Computed values

| formula | symmetry | case | method | remark | result |
|---|---|---|---|---|---|
| V5Te2 | I4/mmm | - | rVV10 | - | lowest optical phonon frequency at Γ (imaginary shown as negative) 28.86 cm^-1 |
| NiAs-type ScTe | - | - | DFT (LDA) | - | average volume per atom 23.9 Å3/atom |
| trigonal Sn6Ge5Si | P3m1, #156 | (0001) biaxial strain, ε = -2.4% | DFT (r2SCAN) | - | N(E) within ~0.4 eV of EF 0.185 states/eV per atom; mean in-plane stress (negative in compression) -2.949 GPa |
| orthorhombic GaNb | Pnma, #62 | - | DFT-PBEsol | - | E_form -0.36 eV atom⁻¹ |
| rhombohedral Bi2Cu3KRb2 | R-3m, #166 | cell parameters taken from Rb2KCu3Sb2 | hybrid DFT (HSE06) | - | theoretical energy gap 1.71 eV |
| Sc2Rh4Ag2B | I4/mmm | - | DFT (LDA) | doubtful: it includes the strain energy of another functional's geometry | E_form -0.60 eV atom⁻¹ |
| tetragonal BiSr2I | P4/mmm, #123 | ordering with P2/m symmetry, 67% of pairs unlike | HISS | doubtful: it includes the strain energy of another functional's geometry | energy relative to the R-3m ordering 68.03 meV/atom |
| tetragonal Mn4Cr3 | I4/mmm, #139 | - | MEAM (force field) | without LO-TO splitting | highest phonon wavenumber at q = 0 (without LO–TO splitting) 241 cm^-1 |
| WNbTe4 | - | 2D form, uniaxial ΔL/L0 = +1% along the in-plane direction orthogonal to a shortest lattice vector | DFT-PBEsol | - | N(E) within ~0.2 eV of EF 0.715 states/eV per atom; strain energy Es 0.872 meV/atom; σ2D (uniaxial, tensile positive) 0.769 N/m |
| tetragonal RuNb5 | P4/mmm, #123 | - | MACE-MPA-0 (machine-learned potential) | - | E_form -0.14 eV atom⁻¹ |
| orthorhombic Mn5Au6 | Immm, #71 | - | DFT-PBEsol | not the ground state | N(E) within ~0.4 eV of EF 0.650 states/eV per atom; spin polarisation near the Fermi level -47.23 %; largest local spin magnetic moment μ_spin 3.817 Bohr magnetons |
| orthorhombic Cu3V | Pmmn, #59 | - | DFT (r2SCAN) | - | B0 180 GPa |
| cubic Cd2Si | Fm-3m, #225 | - | DFT-PBEsol | - | average volume per atom 21.4 Å3/atom |
| NaHSe | P4/nmm | on the lattice of NaHS | BEEF-vdW | doubtful: it relaxed to a cell whose proportions differ from the given one's by over 8% | median energy of optical transitions 6.998 eV |
| monoclinic MoSnSSe3 | Pm, #6 | - | r²SCAN+SOC | - | theoretical energy gap 0.00 eV |
| Nb6MoPd | Cmmm | at 3 GPa | DFT (r2SCAN) | - | average volume per atom 17.0 Å3/atom |